OH-terminated amorphous SiO2 (4.1 OH nm⁻²), band of the O-H stretch of hydrogen-bonded OH bonded to Si (the 2nd highest in wavenumber of 3 such; one mode per cell) at the reacting site before the step O-H* + SiMe3Cl → O-SiMe3* + HCl, 1.5 nm² cell by r2SCAN+rVV10 (remark: such values missed their lab check in r2SCAN+rVV10; one small patch, and a learned potential made the glass; rough for a hydrogen-bonded group) -> anharmonic wavenumber estimated from a Morse potential 3395 cm-1